Compound & Symmetry & System & Functional & Debye temperature from elastic constants [K] & experiment \\
\hline
Li4SSe & R-3m & 1:1 superlattice & DFT-PBEsol & 460.5 & - \\
AlCoCuTi & P4mm & - & DFT-PBEsol & 474.8 & - \\
CNb & P-6m2 & in the NbN lattice & DFT-PBEsol & 609.0 & unstrained CNb (Fm-3m): Debye temperature = 761 K (calorimetric, per gram-atom of alloy, low-temperature heat capacity) \\
AgRu3 & P4/mmm & - & DFT-r2SCAN & 410.2 & - \\
Sn & P63/mmc & - & DFT-PBEsol & 201.3 & Sn (I41/amd): Debye temperature = 200 K (calorimetric, limit T to 0 K) \\
C2TaTi & P4/mmm & - & DFT-r2SCAN & 722.0 & - \\
BeHgS2 & P-4m2 & - & DFT-PBEsol & 286.1 & - \\
As2BGa & R3m & - & DFT-PBEsol & 437.4 & - \\
wurtzite BP & - & - & DFT-PBEsol & 1068 & BP (F-43m): Debye temperature = 985 K \\
Co2IrTa & P4/mmm & - & DFT-PBEsol & 453.8 & - \\
Al3Cu & P4/mmm & - & DFT-PBEsol & 487.2 & - \\
AgAl3 & Cmmm & - & DFT-PBEsol & 339.5 & - \\
Al2AsP & R-3m & - & DFT-r2SCAN & 488.9 & - \\
N2ScY & P4/mmm & - & DFT-PBEsol & 728.1 & - \\
Pt2CuAl & P3m1 & - & DFT-PBEsol & 322.6 & - \\
B2 RuGa & Pm-3m & - & PW91 & 409.3 & - \\
NbSiC2 & R3m & - & DFT-PBEsol & 576.9 & - \\
Ru2TaTi & P4/mmm & - & DFT-PBEsol & 366.0 & - \\
marcasite-type P2Ru & - & - & DFT-PBEsol & 656.0 & - \\
hcp Pb & - & - & DFT-PBEsol & 106.6 & Pb (phase not stated): Debye temperature = 88 K (14 to 573 K, calorimetric, fit over the temperature range) \\
fluorite-type Ga2Pt & Fm-3m & - & DFT-r2SCAN & 192.8 & - \\
Na3LiBr4 & Pm-3m & - & PET-OMAD-S (machine-learned potential) & 227.2 & - \\
chalcopyrite AlAs2Ga & - & - & DFT-r2SCAN & 372.6 & - \\
Ge2Sn & I41/amd & - & DFT-PBEsol & 271.9 & - \\